Calculated properties

## MoNb2Te16V4W (Amm2)
HSE results
near-Fermi-level density of states (DOS, window half-width ≈ 0.4 eV): 0.289 states/eV per atom
spin polarisation of the electronic states near the Fermi level: 23.44 %
maximum atom-resolved spin moment: 1.678 Bohr magnetons

## AlPt2 (Pnma), +1.5% biaxial strain in the (100) plane
HSE results
near-Fermi-level density of states (DOS, window half-width ≈ 0.4 eV): 0.268 states/eV per atom

## C8H4As2 (P2_1/c), at 1.5 GPa
r2SCAN+D3(BJ) results
remark: doubtful: the cell isn't fully relaxed
near-Fermi-level density of states (DOS, window half-width ≈ 0.4 eV): 0.027 states/eV per atom

## Sn3Te8Zr (Cm)
LDA results
near-Fermi-level density of states (DOS, window half-width ≈ 0.4 eV): 0.540 states/eV per atom

## Al2B6Cr6Ga (C2/m)
r²SCAN results
near-Fermi-level density of states (DOS, window half-width ≈ 0.4 eV): 0.588 states/eV per atom

## AgAu2InPd (P3m1), on the lattice of CoPdAu2In
GGA-PBEsol results
near-Fermi-level density of states (DOS, window half-width ≈ 0.4 eV): 0.329 states/eV per atom

## Co5CuTi6 (Cmmm), -2% biaxial strain in the (100) plane
GGA-PBEsol results
near-Fermi-level density of states (DOS, window half-width ≈ 0.4 eV): 1.143 states/eV per atom
spin polarisation of the electronic states near the Fermi level: 7.33 %
maximum atom-resolved spin moment: 0.591 Bohr magnetons
strain-induced change in total energy: 8.376 meV per atom
mean biaxial stress (tension positive): -4.700 GPa

## Ba5Ga5Al (P-6m2)
N12 results
near-Fermi-level density of states (DOS, window half-width ≈ 0.4 eV): 0.627 states/eV per atom

## Au4Ti (Pnma)
HSE results
near-Fermi-level density of states (DOS, window half-width ≈ 0.4 eV): 0.311 states/eV per atom

## Pt3O4 (Pm-3n), -0.5% uniaxial strain along [001]
SG4 results
remark: doubtful
near-Fermi-level density of states (DOS, window half-width ≈ 0.4 eV): 0.658 states/eV per atom

## Ga6IrSeTe (P-62c)
r²SCAN results
near-Fermi-level density of states (DOS, window half-width ≈ 0.4 eV): 0.328 states/eV per atom

## Ba5Zn6 (P-6m2)
GGA-PBEsol results
near-Fermi-level density of states (DOS, window half-width ≈ 0.4 eV): 0.841 states/eV per atom
Voigt–Reuss–Hill shear modulus: 10.13 GPa
Hill-averaged Young's modulus: 26.84 GPa
elastic tensor component C11: 37.23 GPa
elastic tensor component C12: 18.55 GPa
elastic tensor component C13: 19.40 GPa

## ReW3O12 (Im-3m)
GGA-PBEsol results
remark: doubtful
near-Fermi-level density of states (DOS, window half-width ≈ 0.4 eV): 0.127 states/eV per atom

## Al2AsIn4N5 (P3m1)
HSE results
near-Fermi-level density of states (DOS, window half-width ≈ 0.4 eV): 0.094 states/eV per atom

## Pt4S7Se3Ta (P3m1)
HSE06+D3(BJ) results
near-Fermi-level density of states (DOS, window half-width ≈ 0.4 eV): 0.116 states/eV per atom

## MgTi2O4 (Fd-3m), -1.2% biaxial strain in the (111) plane
LDA results
near-Fermi-level density of states (DOS, window half-width ≈ 0.4 eV): 0.572 states/eV per atom

## CHf6N5 (C2/m), -2.4% uniaxial strain along [010]
r²SCAN results
near-Fermi-level density of states (DOS, window half-width ≈ 0.4 eV): 0.249 states/eV per atom

## FeMn2Ni8Pt (Cm), +1.6% biaxial strain in the (100) plane
HSE results
near-Fermi-level density of states (DOS, window half-width ≈ 0.4 eV): 0.206 states/eV per atom
spin polarisation of the electronic states near the Fermi level: 0.31 %
maximum atom-resolved spin moment: 3.942 Bohr magnetons

## Ge5Hg6In2Sn3Sr4 (Fmm2)
GGA-PBEsol results
near-Fermi-level density of states (DOS, window half-width ≈ 0.4 eV): 0.298 states/eV per atom

## Nb10Pb7 (P-31m), -2.4% biaxial strain in the (0001) plane
HISS results
near-Fermi-level density of states (DOS, window half-width ≈ 0.4 eV): 0.453 states/eV per atom
strain-induced change in total energy: 18.22 meV per atom
mean biaxial stress (tension positive): -5.810 GPa

## Pb5S6 (C2/m), on the lattice of Sn5S6
GGA-PBEsol results
near-Fermi-level density of states (DOS, window half-width ≈ 0.4 eV): 0.427 states/eV per atom

## AlCoIrTi (P4_222), on the lattice of TiCoNiAl
r²SCAN results
near-Fermi-level density of states (DOS, window half-width ≈ 0.4 eV): 0.296 states/eV per atom
spin polarisation of the electronic states near the Fermi level: 76.35 %
Voigt–Reuss–Hill shear modulus: 125.5 GPa
Hill-averaged Young's modulus: 329.2 GPa
elastic tensor component C11: 413.1 GPa
elastic tensor component C12: 227.4 GPa

## Ag2Ca2CuNi7 (Pm)
HSE results
near-Fermi-level density of states (DOS, window half-width ≈ 0.4 eV): 0.593 states/eV per atom

## Ti6C3N2 (C2/m), -3% biaxial strain in the (010) plane, other dimensions held
optPBE-vdW results
near-Fermi-level density of states (DOS, window half-width ≈ 0.4 eV): 0.353 states/eV per atom
strain-induced change in total energy: 35.23 meV per atom
mean biaxial stress (tension positive): -18.20 GPa

## Zr2CrWTa4C8 (P-1), -1.5% biaxial strain in the (001) plane
OFR2 results
near-Fermi-level density of states (DOS, window half-width ≈ 0.4 eV): 0.315 states/eV per atom
spin polarisation of the electronic states near the Fermi level: -2.50 %
maximum atom-resolved spin moment: 2.230 Bohr magnetons

## SrCaPd2CuGe3 (P1), -1% uniaxial strain along [001]
GGA-PBEsol results
near-Fermi-level density of states (DOS, window half-width ≈ 0.4 eV): 0.545 states/eV per atom
strain-induced change in total energy: 0.329 meV per atom
uniaxial stress (tension positive): -0.526 GPa

## Al3CeIn5Pd2 (Cm), -3% biaxial strain in the (100) plane
GGA-PBEsol results
near-Fermi-level density of states (DOS, window half-width ≈ 0.4 eV): 0.864 states/eV per atom
spin polarisation of the electronic states near the Fermi level: 47.56 %
maximum atom-resolved spin moment: 0.805 Bohr magnetons
strain-induced change in total energy: 15.23 meV per atom
mean biaxial stress (tension positive): -4.155 GPa

## Pt3Se8W (C2/m)
rev-vdW-DF2 results
near-Fermi-level density of states (DOS, window half-width ≈ 0.4 eV): 0.403 states/eV per atom

## MoSSe9Ta4 (R3m), +1.2% biaxial strain in the (0001) plane
r²SCAN results
near-Fermi-level density of states (DOS, window half-width ≈ 0.4 eV): 0.522 states/eV per atom

## As2Se6Sn3 (P-31m)
GGA-PBEsol results
near-Fermi-level density of states (DOS, window half-width ≈ 0.4 eV): 0.228 states/eV per atom

## Al7Co2Nb2Ta (Cm), +1.5% uniaxial strain along [010], other dimensions held
r²SCAN results
near-Fermi-level density of states (DOS, window half-width ≈ 0.4 eV): 0.620 states/eV per atom
strain-induced change in total energy: 3.215 meV per atom
uniaxial stress (tension positive): 4.691 GPa

## Co2Ni3PtSi6 (Pm)
r2SCAN-L results
near-Fermi-level density of states (DOS, window half-width ≈ 0.4 eV): 0.279 states/eV per atom